cubic NaBaHgBi(110) (F-43m), 5.7 Å film by DFT-PBEsol => ionization energy 3.1 eV
orthorhombic ordered W0.5Mo0.5Te2 (Cmm2), two-dimensional (2D) nanosheet, 3 layers by DFT-r2SCAN => ionization energy 4.9 eV
Pd2GeO6, neutral point defect Va_O (next to 3 Pd) in a sheet, 27-atom cell by HISS (remark: doubtful) => ionization energy 9.0 eV
anatase-type ZrO2 (I41/amd), (110) surface, 7.1 Å film by DFT (LDA) => ionization energy 6.2 eV
tetragonal ordered GaP0.8Sb0.2(100) (I-4), 8.8 Å film by DFT-HSE06 => ionization energy 5.1 eV
trigonal MgCd2S2Te(11-20) (P3m1), 10.6 Å film by DFT-r2SCAN => ionization energy 5.5 eV
tetragonal SrGaAlSe4(100) (P4/nbm), 3.8 Å film by DFT-r2SCAN => ionization energy 6.0 eV
SiTe (Cmc21), sheet, 3 layers by optPBE-vdW => ionization energy 4.7 eV
MoSTe, sheet by HISS => ionization energy 5.7 eV
trigonal Cd3ZnS2Te2(11-20) (P3m1), 4.3 Å film by DFT-HSE06 => ionization energy 6.4 eV
CuB2C8N8, two-dimensional (2D) nanosheet by DFT (LDA) => ionization energy 9.1 eV
Cs2ThI6, thin film exposing the (111) face, about 14 Å thick (on the ordered crystal's own axes), with Br for the outermost I by DFT-HSE06 => ionization energy 6.4 eV
tetragonal CdZn2STe2(100) (I-4m2), 6.3 Å film by rMS-RPBEl => ionization energy 5.0 eV
tetragonal BaIn2Te4(101) (P4/nbm), 5.4 Å film by vdW-DF3-opt2 => ionization energy 5.3 eV
orthorhombic Ca3CrN3(001) (Cmcm), 7.5 Å film by DFT-PBEsol => ionization energy 3.1 eV
orthorhombic InGaS2Se (Cmc21), two-dimensional (2D) nanosheet, 2 layers by r²SCAN+D3(BJ) => ionization energy 6.7 eV
orthorhombic Sc2Se2Te(100) (Immm), 3.9 Å film by TM => ionization energy 5.5 eV
NiO2, sheet by rev-vdW-DF2 => ionization energy 8.4 eV
rhombohedral HgIn4P4S(11-20) (R3m), 8.3 Å film by N12-SX => ionization energy 5.8 eV
orthorhombic Na3H2I(010) (Immm), 9.4 Å film by DFT-HSE06 => ionization energy 5.6 eV
IrPS3Se (C2/m), sheet, 2 layers by HISS+SOC => ionization energy 6.8 eV
monoclinic Cd3ZnSe3Te(010) (Cm), 4.3 Å film by DFT-r2SCAN => ionization energy 6.1 eV
CrGaSe3 (P21/m), sheet, 1 layer by r²SCAN+rVV10 => ionization energy 5.8 eV
tetragonal Ba2UCuO6(100) (I4/m), 11.4 Å film by DFT-PBEsol => ionization energy 4.5 eV
tetragonal CeCo2Ge2(100) (I4/mmm), 4.0 Å film by DFT-r2SCAN => ionization energy 4.2 eV
orthorhombic MgGaNO(100) (Pca21), 11.2 Å film by DFT-HSE06 => ionization energy 5.7 eV
orthorhombic MgH2OCl2(001) (Pnma), 16.9 Å film by HSE12 => ionization energy 6.8 eV
ordered NiSe0.5S1.5, point defect Te_Se in a sheet, 1 in 6 by optB86b-vdW (remark: doubtful) => ionization energy 5.4 eV
trigonal Na3InCl6(0001), 18.5 Å film by mTASK => ionization energy 8.9 eV
orthorhombic KCN(001) (Pmmn), 10.5 Å film by r²SCAN+rVV10 => ionization energy 6.7 eV
YWN3 (Pmc21), (010) surface, 11.8 Å film by DFT-PBEsol => ionization energy 5.1 eV
Hg4ZnSe4Te (Imm2), (100) surface, 8.6 Å film by PBEsol+D3(BJ) => ionization energy 5.4 eV